Calculated properties

InGa₄P₂As₃ [R3m], pressurized to 1 GPa
functional: HLE17
calculated electronic band gap: 0.82 eV

SnSi₄Ge₂C [Cm], (001) plane strained biaxially by -4.5%, remaining dimensions unchanged
functional: hybrid DFT (HSE06)
calculated electronic band gap: 0.00 eV